Calculated properties

With PBEsol, we obtain for NbN (Fm-3m) (in shear on (001) along [100], other stresses relaxed) (remark: the same calculation in r2SCAN missed its lab check; in r2SCAN the structure is unstable, or nearly so, even before it's strained; earlier instabilities weren't tested) an ideal shear strength (first peak of the true stress) of 8.02 GPa.

With optB88-vdW//rev-vdW-DF2, we obtain for the reaction Rh(CH2CHCHCH2)(Cp)* → Rh(CH2CHCHCH)(Cp)* + H* on Rh(111) precovered with 1.9 (Cp) per nm² (1.57 nm² cell) (remark: the same calculation in rev-vdW-DF2 missed its lab check on clean surfaces' barriers; an adsorbate's ring lies on the surface, and has nearly left its metal; an adsorbed state may be short-lived) an activation barrier from the adsorbed reactant of 0.75 eV.

With r²SCAN+rVV10, we obtain for a bilayer of MoSiGeN4 (N-Ge-N-Mo-N-Si-N from the bottom) on MoSi2N4 sliding from AbBcBbA BaAcAaB to AbBcBbA CbBaBbC stacking (sites lettered from the bottom, anions in capitals, strained to a common lattice) (remark: not checked against measurements) a lattice constant of 2.915 Å, a biaxial strain of the MoSi2N4 layer of 0.85 %, a biaxial strain of the MoSiGeN4 (N-Ge-N-Mo-N-Si-N from the bottom) layer of -0.91 %, a magnitude of the electrostatic potential step across a lone MoSiGeN4 layer on this lattice of 0.579 V, a change in the electrostatic potential step (vacuum above minus below) of -80.8 mV and a switchable 2D polarization (half the magnitude of the change in the vertical dipole per area) of 0.358 pC/m.

With G0W0@ωB97X-D3(BJ)//ωB97X-D3(BJ), we obtain for gaseous Mo(iPrCp)H2 (name: dihydrido(isopropylcyclopentadienyl)molybdenum) (remark: not checked against measurements) a binding energy of occupied level 1 (counted from the highest, with levels of like energy grouped) of 7.6 eV, a binding energy of occupied level 2 (counted from the highest, with levels of like energy grouped) of 8.0 eV, a binding energy of occupied level 3 (counted from the highest, with levels of like energy grouped) of 8.5 eV, a binding energy of occupied level 4 (counted from the highest, with levels of like energy grouped) of 8.9 eV, a binding energy of occupied level 5 (counted from the highest, with levels of like energy grouped) of 9.3 eV and a binding energy of occupied level 6 (counted from the highest, with levels of like energy grouped) of 9.4 eV.